Calculated properties

thermal ALD of Co on Co(0001) from CoCp2, then O3, doses: 10 Pa for 2 s then 100 Pa for 10 s, with 5 s purges by a mean-field microkinetic model on optB88-vdW//rev-vdW-DF2 (worse than guessing on published processes) (remark: this model missed its lab check; the growth of metal is probably false, as such processes give oxides; the model has no sink for the precursor's carbon, so any that stays limits growth) => lower limit of the ALD temperature window (scanned from 50 to 400 °C) 325 °C
Si₀.₅Ge₀.₅(100) surface whose Si–Ge dimers bear OH on the Si end and H on the Ge end, on alternate sides of the row, etch step (*GeH)(*Si)2Si(OH) + HBr(g) → (*GeH)(*Si)SiBr(OH) + *SiH (HBr breaking the Si-Si back bond), Si site with starting neighbours O 1.66 Å, Si 2.35 Å, Si 2.37 Å, Ge 2.47 Å, cell area 1.22 nm² by rev-vdW-DF2//r²SCAN+rVV10 (remark: not checked against measurements; one random arrangement of the alloy; other bonds change too) => E(product) − E(separated reactants) -0.51 eV
adsorbed MoOCl₃ on Mo(110) with preadsorbed H at 10.7 atoms/nm², slab cell with a surface area of 1.12 nm² by rev-vdW-DF2 (remark: it may split as it lands) => net Bader charge of the adsorbate -1.76 e, adsorption-induced work function shift Δφ -0.09 eV, highest harmonic wavenumber of the adsorbate 491 cm⁻¹
initially bare MgO(100), then modified (O replaced by 2 Cl: 2.8 per nm²), recoil ejection of Mg from the surface, kick along the outward normal to the Mg atom, which has 1 Mg-O and 3 Mg-Cl bonds to the surface and lies 0.40 Å below the highest atom, 1.41 nm² cell at 0 K, one trajectory after a recoil of 11.14 eV by r²SCAN molecular dynamics => vertical rise Δz of Mg at 50.97 fs 3.56 angstrom, vertical rise Δz of Mg at 64.21 fs 4.08 angstrom, vertical rise Δz of Mg at 77.35 fs 4.52 angstrom, vertical rise Δz of Mg at 95.06 fs 5.04 angstrom
TiN/o-ZrO₂/TiN stack in short circuit ((001)-oriented Pca2_1 film, Ti-terminated (111) electrodes), 8 cation planes thick, rock-salt TiN strained to fit the film, abrupt single-domain model, polarization counted from cubic fluorite, with 1/2 H added for each outermost cation at its top interface by PBEsol with a finer k-mesh on r²SCAN+rVV10 geometries (remark: not checked against measurements) => excess energy of the P↑ state over the P↓ state -0.14 J m-2
gas-phase oxygen transfer Rh(Me-amd)(CO)2 + N2O → RhO(Me-amd)(CO)2 + N2, Me-amd: N,N'-dimethylacetamidinate by transition-state theory with Eckart tunneling on PW6B95-D3(BJ)//ωB97X-D3(BJ) (remark: the same calculation in ωB97M-V missed its lab check on rates; part of the path wasn't followed, so the barrier may be higher; a far lower saddle may exist) => common logarithm of the high-pressure limiting rate coefficient in cm³ molecule⁻¹ s⁻¹ at 100 °C -38.5, common logarithm of the high-pressure limiting rate coefficient in cm³ molecule⁻¹ s⁻¹ at 200 °C -33.1, common logarithm of the high-pressure limiting rate coefficient in cm³ molecule⁻¹ s⁻¹ at 300 °C -29.5, common logarithm of the high-pressure limiting rate coefficient in cm³ molecule⁻¹ s⁻¹ at 400 °C -27.0
bixbyite In₂O₃ [Ia3̄, no. 206], Gd atom occupying an In lattice site (GdIn), Wyckoff position 24d, coordinated by 6 O at an average distance of 2.19 Å by DFT-HSE06 => r_min(Gd–O), charge state q = 0 2.23 angstrom, Gd off-site displacement, q = 0 0.01 angstrom
single Ir adatom on hydroxylated monoclinic HfO2(-111), with 2.3 terminal OH and 2.3 bridging OH per nm², any adsorbate–surface reaction included by r²SCAN+rVV10 (remark: this method missed its lab check; it reacts with the surface, and a lower structure may well be missing) => E_bind vs. free atom (> 0 if bound) 4.19 eV
gaseous MoHF2, name: difluorohydridomolybdenum by binary-encounter-Bethe (BEB) theory on Hartree-Fock orbitals with an ωB97M-V threshold (remark: not checked against measurements) => ⟨σ_ion v⟩ for Maxwellian electrons at kT_e = 2 eV 1e-16 m³/s
GaMe3 adsorbed on Si(111), with one OH on each top Si atom, coverage 0.87 × 10¹⁴ cm⁻², molecular state by RPBE-D3//r²SCAN+rVV10 (remark: not checked against measurements; an idealized termination) => ΔE_ads (negative means binding) -0.54 eV
clean NiO(100), top Ni atom (originally bonded to 5 O) carrying 2 Cl (the surface has 2 H on its O atoms), 1.38 nm² slab cell by r²SCAN+rVV10 => Ni Bader charge 1.13 e, combined Bader charge of the ligands -1.27 e, outward displacement of the Ni atom 1.17 angstrom, minimum bond length of the Ni atom to the surface 1.99 angstrom, number of surface bonds retained by the Ni atom 2
acidic Si–C hydrolysis (cluster: Si(OH)₃-CH₃, model for: low-k SiCOH, etchant: aq. H₃O⁺), reactants plus 2 explicit H2O, etchant conc. 1 M, dissociative mechanism by PBE0-D3(BJ)/SMD//B3LYP-D4 (remark: this method missed its lab check; probably too high, as the hydronium must stay beside the bond) => Δ‡G at 25 °C (greatest increase from the reactants or any preceding local minimum) 156.8 kJ/mol, log10 of the pseudo-first-order Eyring rate constant per bond in s⁻¹ at 25 °C and 1 mol/L etchant -14.7
interstitial hydrogen near the HfSiO₄/Si(001) heterointerface, 7.6 Å on the a-HfSiO₄ side of interface 2, the lower (001) face of Si, +1 state bonded to 1 O, -1 state bonded to 1 Si by DFT-HSE06 (remark: one site in one model; shallow levels aren't counted) => equilibrium trap charge state with EF at Ev of Si 1 e, q at EF = E_CBM of Si -1 e
In vacancy near the HfO₂/InAs(001) interface with In termination, 3.5 Å into the InAs from interface 2, the lower cation-terminated (001) face of InAs against HfO2, at a site bonded to 4 As by DFT-HSE06 (remark: one site in one model; one charge is only metastable; a nearby site is lower; a lower state of another sort isn't counted; not converged with the cell's size; this method missed its lab check; includes rebonding) => ΔQ = (Σ mi ΔR_i²)^½ between charge states -1 and -3 21.7 amu^½ Å
pre-reaction complex of the gas-phase ligand exchange HfH₂I₂ + SiH₄ → HfH₃I + SiH₃I, singlet state by ωB97X-D3(BJ) => entropy relative to the separated reactants at 298 K and 1 bar -146.2 J/(mol K), d(Hf–Si) of the additional bond between the reactants 2.81 angstrom, Mayer bond order (MBO) of the additional Hf–Si bond linking the reactants 0.41, d(Hf–H) of the additional bond between the reactants 2.22 angstrom, Mayer bond order (MBO) of the additional Hf–H bond linking the reactants 0.16, sum of Hirshfeld charges on the atoms of the first reactant -0.18 e
gaseous Si(OMe)3(dmp), name: (3-dimethylaminopropyl)trimethoxysilane by G0W0@ωB97X-D3(BJ)//ωB97X-D3(BJ) (remark: not checked against measurements) => IE of occupied level 30, numbered from the top with degenerate levels merged 31.4 eV